Calculated properties

Task: estimate the r2SCAN+rVV10 with HSE06 band edges result for a nitrogen substitutional on oxygen (NO) in HTeO₃ (No. 33) (site 4a at 0.23 0.0 0.68).
Answer: acceptor ionization energy (0/1-) 1.07 eV and (0/1-) CTL below the CBM 2.89 eV

Task: estimate the r2SCAN+rVV10 with HSE06 band edges result for a fluorine substitutional on tellurium (FTe) in Cu₂InGaTe₂Se₂ (No. 5) (in the growth that favours it most).
Answer: E_f(q = +1, EF = E_VBM) 1.19 eV and E_f(q = -1, EF = E_VBM) 1.94 eV

Task: estimate the r2SCAN with HSE06 band edges result for a lithium substitutional on strontium (LiSr) in Sr₂GaSbO₆ (No. 87) (remark: further charges may be stable).
Answer: number of unpaired electrons in the +1 charge state 0.00, number of unpaired electrons in the 0 charge state 1 and number of unpaired electrons in the -1 charge state 0.00

Q: What does DFT (r2SCAN) give for the (001) surface of RuAs (No. 62) (As termination above Ru)?
A: The surface energy is 1.54 J/m2.

Task: estimate the DFT (r2SCAN) result for the (100) surface of Nb₆RuPd (No. 200) (Nb₂Pd termination above Nb).
Answer: work function 4.18 eV

Task: estimate the hybrid DFT (HSE06) result for the (101̄0) surface of Sn₆SiO₈ (No. 186) (Sn termination above O, from the bulk band edges).
Answer: EA 3.14 eV

Task: estimate the hybrid DFT (HSE06) result for a beryllium substitutional on aluminum (BeAl) in B3 AlAs (remark: shallow levels aren't counted).
Answer: charge state stable across the entire band gap -1 e

Q: What does DFT (r2SCAN) give for the (111) surface of Ni₃GeS₄ (No. 5) (S termination above 3 S)?
A: The work function is 5.86 eV.

Task: estimate the DFT (r2SCAN) result for the (101̄0) surface of SmOs₂ (No. 194) (Sm₂Os termination above 2 Os).
Answer: outward displacement of the outermost Sm atoms relative to the slab centre 0.21 Å and outward displacement of the outermost Os atoms relative to the slab centre -0.15 Å

Q: What does DFT (r2SCAN) give for the (101) surface of gamma-CuTi-type ZrAg (half a plane of Zr termination above Zr)?
A: The work function is 3.36 eV.

Task: estimate the hybrid DFT (HSE06) result for the (011̄) surface of SrBi₂B₄O₁₀ (No. 2) (O termination above O and Bi, from the bulk band edges).
Answer: EA 2.18 eV

Q: What does DD-RSH-CAM give for a niobium substitutional on titanium (NbTi) in normal spinel Mg₂TiO₄ (No. 227)?
A: The (1+/0) CTL above the VBM is 5.66 eV, the donor ionization energy (1+/0) is 2.64 eV, the acceptor ionization energy (0/1-) is 6.78 eV and the (0/1-) CTL below the CBM is 1.52 eV.

Q: What does r2SCAN+rVV10 give for a self-trapped hole in Ag2MgSiTe4 (I-42m) (remark: no self-trapped carrier was found)?
A: The energy gain of the trapped state over the delocalized state is 0.00 eV.

Task: estimate the DFT (r2SCAN) result for CaRu₂As₂ (No. 139).
Answer: minimum Ru–As interatomic distance 2.41 Å and minimum Ca–As interatomic distance 3.26 Å

Q: What does hybrid DFT (HSE06) give for the (112̄0) surface of LaCuZnP₂ (No. 156) (LaCuZnP₂ termination above LaCuZnP₂, from the bulk band edges)?
A: The EA is 3.37 eV.

Q: What does hybrid DFT (HSE06) give for the (10-1) surface of AgO (P21/c) (ending in O over 2 Ag, from the bulk band edges)?
A: The IP is 6.20 eV.

Q: What does r2SCAN+rVV10 with HSE06 band edges give for Zr on Y's site in BaYCuSe3 (Cmcm) (in the growth that favours it most) (remark: further charges may be stable)?
A: The E_f(q = +1, EF = E_VBM) is -0.74 eV, the E_f(q = 0, EF = E_VBM) is 0.65 eV and the E_f(q = -1, EF = E_VBM) is 3.00 eV.

Task: estimate the hybrid DFT (HSE06) result for the (100) surface of α-SrCN2 (Pnma) (ending in N over C, from the bulk band edges).
Answer: EA 0.69 eV

Q: What does r2SCAN with HSE06 band edges give for an oxygen monovacancy (VO) in BaNdGaO₄ (No. 19) (site 4a at 0.24 0.45 0.3) (remark: further charges may be stable)?
A: The emission FWHM at 300 K for hole capture in charge state 0 is 0.65 eV.

Q: What does r2SCAN+rVV10 with HSE06 band edges give for F on Se's site in CsTeSe3 (P21/c) (site 4e at 0.12 0.6 0.47) (remark: further charges may be stable)?
A: The number of unpaired electrons in the 0 charge state is 1 and the number of unpaired electrons in the -1 charge state is 0.00.

Q: What does hybrid DFT (HSE06) give for a nitrogen substitutional on oxygen (NO) in 3R-AgAlO₂?
A: The acceptor ionization energy (0/1-) is 0.96 eV and the (0/1-) CTL below the CBM is 1.84 eV.

Task: estimate the r2SCAN+rVV10 result for the (010) surface of HgZnTe₂ (No. 26) (Te termination above Zn).
Answer: surface energy 0.35 J/m2

Q: What does r2SCAN with HSE06 band edges give for Mg on Sm's site in BaSm2PtO5 (P4/mbm) (remark: further charges may be stable; 4f levels left out)?
A: The acceptor ionization energy (0/1-) is 0.64 eV and the (0/1-) CTL below the CBM is 3.26 eV.

Task: estimate the DFT (r2SCAN) result for Os and Zr on each other's sites in ZrOsP (P-62m) (charge: 0).
Answer: swap energy ΔE_swap for two nearby atoms 3.29 eV